* Ta2Nb4C3 (space group C2/m), C2/m order with 44% unlike pairs: SevenNet-0 (machine-learned potential) formation energy -0.57 eV/atom
* La3YFe4O12 (space group Im-3m): DFT-PBEsol ρ 7.002 g/cm³, average nearest-neighbor distance ⟨dNN⟩ 2.053 Å, cell length a 7.588 Å, average nearest-neighbor distance at the 6-coordinate Fe site 1.897 Å
* Ga2AlN3 (space group Cm): DFT-PBEsol conduction-band effective mass 0.22 mₑ
* wurtzite Si0.5Ge0.5: GW (G0W0@PBEsol) calculated smallest valence-to-conduction band gap at the same k-point 0.947 eV
* MgS (space group P6_3mc): DFT-PBEsol calculated smallest valence-to-conduction band gap at the same k-point 3.206 eV
* WMo2N3 (space group P6_3/mmc), ε_biax = -2.4% in the (0001) plane: DFT-PBEsol cell length a 2.765 Å, c-axis length 17.27 Å, ρ 12.13 g/cm³, average nearest-neighbor distance ⟨dNN⟩ 2.145 Å, smallest first-neighbour distance of tungsten 2.148 Å, distance from W to its farthest first-shell neighbor 2.148 Å
* α-GeTe (space group R3m), +1.6% biaxial strain in the (0001) plane, other dimensions held: PET-MAD-S 1.6 (machine-learned potential) lowest zone-center optical phonon frequency (negative if imaginary) 103.3 cm⁻¹
* Pb2TiSnO6 (space group Fm-3m), +3% uniaxial strain along [001], other dimensions held: DFT-PBE average nearest-neighbor distance ⟨dNN⟩ 2.172 Å, smallest first-neighbour distance of tin 2.076 Å, distance from Sn to its farthest first-shell neighbor 2.126 Å
* NbSiC2 (space group R3m): DFT-PBEsol N(E) within ~0.2 eV of EF 0.459 states/eV per atom, average electron speed at the Fermi level 3.417 10⁵ m/s, directionally averaged bare plasma frequency 3.823 eV, free-carrier plasma energy in the ab plane 3.817 eV, free-carrier plasma energy in the c direction 3.834 eV, (ρλ)_avg over directions 13.87 10⁻¹⁶ Ω m²
* FeAl6 (space group Cmcm): DFT-PBEsol average volume per atom 14.8 Å^3/atom
* VNi5Cd2C2 (space group P4/mbm): DFT-PBE maximum spin magnetic moment on a single atom 0.250 Bohr magnetons
* WSeS (space group Cm), ε_biax = +2% in the (001) plane: GFN1-xTB (tight binding) energy difference ΔE with respect to the unstrained lattice 9.472 meV atom⁻¹, mean biaxial stress (tension positive) 4.128 GPa
* BaLaAu10 (space group Pmmm): PBEsol+D3(BJ) (remark: doubtful: it includes the strain energy of another functional's geometry) formation energy -0.28 eV/atom
* CsCl-type MgRh: DFT-r2SCAN (remark: without LO-TO splitting) ω_max(Γ) 286 cm⁻¹
* Ta3VC4 (space group P2_1/m): DFT-PBE (remark: doubtful: it includes the strain energy of another functional's geometry) formation energy -0.59 eV/atom
* GeO2 (space group C2/c): DFT-PBEsol average nearest-neighbor distance at the 4-coordinate Ge site 1.746 Å
* tetragonal BiOCl: PBE+D3(BJ) ρ 7.706 g/cm³, average nearest-neighbor distance ⟨dNN⟩ 2.579 Å, cell length a 3.913 Å, c-axis length 7.331 Å, average nearest-neighbor distance at the 17-coordinate Cl site 3.431 Å [measured: density 7.72 g/cm³ (bismoclite), a = 3.898, c = 7.395 Å (tetragonal)]
* YScAlN3 (space group P3m1), +1.5% biaxial strain in the (0001) plane, other dimensions held: r²SCAN0 calculated band gap Eg 2.40 eV
* ordered Hf0.5Ti1.5N (space group Pmn2_1), ε_biax = +2.4% in the (001) plane: DFT-PBEsol average volume per atom 13.1 Å^3/atom
* Au2In3Bi (space group R3m): PET-OMAD-S (machine-learned potential) bulk modulus 65 GPa
* Fe2RuPb (space group Fm-3m): DFT-r2SCAN N(E) within ~0.2 eV of EF 0.887 states/eV per atom, average electron speed at the Fermi level 3.479 10⁵ m/s, spin polarisation in the vicinity of the Fermi level -55.40 %, maximum spin magnetic moment on a single atom 2.728 Bohr magnetons
* Ti4Co3Ni5Sn4 (space group P-43m): DFT-PBE average volume per atom 14.2 Å^3/atom
* ordered Hg0.5Zn0.5S0.5Te0.5 (space group P3m1), ε_biax = +0.75% in the (0001) plane: DFT-HSE06 calculated smallest valence-to-conduction band gap at the same k-point 0.595 eV
* Ti4VCN4 (space group R3m), +0.5% uniaxial strain along [0001]: DFT-PBE average volume per atom 9.5 Å^3/atom